Calculated properties

r2SCAN on r2SCAN+rVV10 geometries run on a free-standing (111) film of 6 cation layers cut from monoclinic (P21/c) ZrO2, bare, doped with 2 La for Zr and 1 O vacancy per 49 Å² cell, dopants in the outermost cation layer (remark: the same calculation in r2SCAN+rVV10 missed its lab check) finished: La segregation energy with respect to the middle of the slab (negative values favour segregation) = -1.462 eV per La
rev-vdW-DF2//r2SCAN+rVV10 run on TiN(111) with a complete O monolayer in place of the next N and H on 33% of the O sites, reaction O-H* + InMe3 → O-InMe2* + CH4 (first ligand exchange), 0.93 nm² cell (remark: r2SCAN+rVV10 missed its lab check on barriers) finished: activation energy with respect to the adsorbed reactant = 0.27 eV, ΔE‡ measured from the infinitely separated reactants = -0.76 eV, energy barrier of the reverse surface reaction, from adsorbed products = 1.27 eV
PBE0-D3(BJ) on r2SCAN+rVV10 geometries run on low-density non-crystalline SiO2, reaction Si-O + HCl → Si-Cl + H-O of one molecule with one Si-O bond, at one 1.62 Å bond picked for a low transition state, with the attacked Si bonded to 4 O, and the leaving O to 2 Si at an angle of 123° to the bond (remark: barely checked against measurements; the glass is a bond-switching model; probably about 0.2 eV too low, to judge by coupled cluster on molecules; the attacked bond doesn't fully break) finished: ΔE‡ (relative to the separated gas molecule and glass) = 0.63 eV, activation energy relative to the molecule's lowest-energy state next to the bond = 0.99 eV
HISS run on β-Si3N4, C_Si–Hf_Si complex, net spin 0 μB at charge 0 and 1 μB at charge -1 finished: configuration coordinate displacement ΔQ for the 0/-1 transition = 1.58 amu^½ Å, ΔR_max between charge states 0 and -1 = 0.13 angstrom
r2SCAN on HSE06 geometries run on monoclinic ZrO2 [P21/c], In on Zr's site, charge 0, spin 1/2, about C1 symmetry, nucleus: O with 2 Zr at 2.04 to 2.11 Å and 1 In at 2.10 Å, 2.72 Å from the atom with the most spin (remark: a lower, rearranged state exists; in a test radical the isotropic part was over 25% off the all-electron value) finished: isotropic ¹⁷O hyperfine constant A_iso = -6.88 MHz, anisotropic ¹⁷O hyperfine coupling constant b (A∥ = a + 2b) = -5.78 MHz
RPBE//rev-vdW-DF2 run on CH3CHOH adsorbed on Mo(110) precovered with 1.1 PhMe per nm², 1.75 nm² cell (remark: the same calculation in rev-vdW-DF2 missed its lab check on clean surfaces; the clean surface's cell may differ in width) finished: adsorption energy relative to that on the clean surface (positive = destabilized) = 0.07 eV
r2SCAN + a Boltzmann size-effect model run on LaCu2Si2 [#139], (100) top surface, current along [010], single crystal with fully diffuse surfaces (remark: not checked against measurements; its bulk resistivity comes from a calculation that missed its lab check) finished: ρ(295 K) of a square wire, w = h = 5 nm = 48.6 μΩ-cm, ρ(295 K) of a square wire, w = h = 10 nm = 30.5 μΩ-cm, ρ(295 K) of a square wire, w = h = 20 nm = 21.3 μΩ-cm
r2SCAN+rVV10 run on EtCOOH adsorbed on bare monoclinic HfO2(-111), coverage 0.76 per nm², intact (remark: at best metastable, as a reacted form is lower in r2SCAN+rVV10; a bond of the surface opens) finished: shortest bond from adsorbate O to surface Hf = 2.03 angstrom, shortest bond from adsorbate C to surface O = 1.42 angstrom, minimum H···O distance of the O–H···O hydrogen bonds donated by the adsorbate = 1.83 angstrom, largest-magnitude change in C-O bond length on adsorption (signed) = 0.147 angstrom, largest-magnitude change in O-H bond length on adsorption (signed) = 0.024 angstrom, largest adsorption-induced change in C-C bond length = 0.011 angstrom
rev-vdW-DF2 run on CH2CH2OH adsorbed on the (111) face of iridium already covered with 1.9 cyclopentadienyl ligands per square nanometer, 1.61 nm² cell (remark: the layer has a lower arrangement that the search missed) finished: shortest C–Ir bond length between adsorbate and surface = 2.12 angstrom, shortest O–Ir bond length between adsorbate and surface = 2.30 angstrom, longest C–H bond in the adsorbed species = 1.11 angstrom, d(C–C) in the adsorbate = 1.51 angstrom, d(C–O) in the adsorbate = 1.46 angstrom, d(O–H) in the adsorbate = 0.98 angstrom
DFT (r2SCAN) run on C_i near the a-Al2O3/a-InGaZn4O7 interface, 2.0 Å into the amorphous Al2O3 from interface 2, bonded to 1 Al + 2 O at charge +2, bonded to 2 Al + 1 O at charge 0 (remark: one site in one model; one charge is only metastable; includes a wider rearrangement of the stack; not converged with the cell's size; the same calculation in HSE06 missed its lab check) finished: +2/+1 CTL referenced to the VBM of amorphous InGaZn4O7 = 3.10 eV, +2/0 CTL referenced to the VBM of amorphous InGaZn4O7 = 2.45 eV
DFT (r2SCAN) run on AlSb:Ge (F-43m, N_Ge = 5.4×10²⁰ cm⁻³, 3.12% of Sb sites), periodic array of neutral dopants, at the undoped r2SCAN+rVV10 lattice, site symmetry -43m (remark: not checked against measurements) finished: mean Ge nearest-neighbour bond length = 2.475 angstrom, displacement of the Ge atom from its ideal lattice site = 0.00 angstrom, mean bond distance between the atom to be replaced and its first neighbours in the perfect host crystal = 2.667 angstrom
DD-r2SCAN run on rutile (TiO2), Mn_Ti, net spin 4 μB at charge -1 and 5 μB at charge -2 (remark: depends on the cell's size; the host also self-traps holes; such values missed their lab check) finished: vertical emission energy for radiative hole capture at charge state -2 = 1.21 eV
HISS run on Si, Au_Si–S_Si complex, net spin 1 μB at charge 0 and 0 μB at charge -1 (remark: this method missed its lab check) finished: E(0/-) - E_VBM = 1.19 eV, E_CBM - E(0/-) = 0.23 eV
hybrid DFT (HSE06) run on polar orthorhombic ZrO2 (space group Pca2_1) with 3.12% of the cations replaced by Y and 1.56% of the anions replaced by H, stress-free, one quasi-random Zr31YO63H cell (remark: not checked against measurements) finished: unit-cell dimension a = 5.271 angstrom, b lattice parameter = 5.064 angstrom, c-axis lattice parameter = 5.093 angstrom
HSE06 on r2SCAN+rVV10 geometries run on Ce-doped monoclinic HfO2 (P21/c) with 12.5% of cation sites substituted, clamped to the polar phase's (111) plane at 0% biaxial strain, in its own lowest orientation, one quasi-random Hf28Ce4O64 cell (remark: not checked against measurements; the monoclinic phase is strongly distorted) finished: relative energy with respect to the ferroelectric Pca2_1 film = 14.1 meV per formula unit
rev-vdW-DF2//r2SCAN+rVV10 run on hydroxylated β-Ga2O3(010) (5.8 terminal + 5.8 bridging OH per nm²) with adsorbed F2, coverage 0.73 per nm², intact (remark: not checked against measurements; partly dissociated, with a bond stretched by over 18%; at best metastable, as a reacted form is lower in r2SCAN+rVV10) finished: binding energy to the surface (negative if bound) = -0.68 eV